Computed values

| compound | space group | method | result |
|---|---|---|---|
| BaSnS2 | No. 31 | r2SCAN+rVV10 | band centre from the valence band top (filled shells, S 3p) -2.20 eV |
| BaTiP2S8 | No. 147 | r²SCAN | band centre from the valence band top (filled shells, S 3p) -2.46 eV |
| Cu2CdSiSe4 | Pmn21 | r²SCAN | band centre from the valence band top (filled shells, Se 4p) -3.77 eV |
| BaSn4Te5 | No. 71 | r2SCAN+rVV10 | band centre from the valence band top (filled shells, Te 5s) -11.19 eV; electrons per atom (filled shells, Te 5p) 4.6; band centre from the valence band top (filled shells, Te 5p) -2.56 eV |
| AgSn2TeS3 | No. 166 | r2SCAN+rVV10 | band centre from the valence band top (filled shells, Te 5s) -11.09 eV; electrons per atom (filled shells, Te 5p) 4.3; band centre from the valence band top (filled shells, Te 5p) -2.44 eV; electrons per atom (filled shells, S 3p) 4.7; band centre from the valence band top (filled shells, S 3p) -3.42 eV |
| SnAtBr | Pnma | r2SCAN+rVV10 | band centre from the valence band top (filled shells, Br 4p) -2.57 eV |
| InTa6Cl18 | No. 148 | r²SCAN | band centre from the valence band top (filled shells, Cl 3p) -4.67 eV |
| UICl2 | Cmcm | r2SCAN+rVV10 | band centre from the valence band top (filled shells, Cl 3p) -4.90 eV |
| LiBaPuS3 | No. 63 | r²SCAN | band centre from the valence band top (filled shells, S 3p) -2.89 eV |
| Cs2Ge2Se5 | No. 15 | r2SCAN+rVV10 | band centre from the valence band top (filled shells, Se 4p) -1.76 eV |
| Cu4SnS4 | No. 14 | r²SCAN | band centre from the valence band top (filled shells, S 3p) -4.49 eV |
| Cs2CeAg2Se4 | No. 12 | r2SCAN+rVV10 | band centre from the valence band top (filled shells, Ce 4f) -1.03 eV; electrons per atom (filled shells, Se 4p) 4.8; band centre from the valence band top (filled shells, Se 4p) -2.13 eV |
| CuInV4S8 | No. 119 | r²SCAN | band centre from the valence band top (filled shells, V 3d) -1.92 eV; electrons per atom (filled shells, S 3p) 4.7; band centre from the valence band top (filled shells, S 3p) -3.57 eV |
| K3NpSe4 | P2/c | r2SCAN+rVV10 | band centre from the valence band top (filled shells, Se 4p) -1.33 eV |
| K2NaTlAs2 | No. 72 | r2SCAN+rVV10 | band centre from the valence band top (filled shells, As 4s) -9.54 eV; electrons per atom (filled shells, As 4p) 4.2; band centre from the valence band top (filled shells, As 4p) -1.27 eV |
| TaTe2Cl6 | No. 2 | r2SCAN+rVV10 | band centre from the valence band top (filled shells, Cl 3p) -2.32 eV |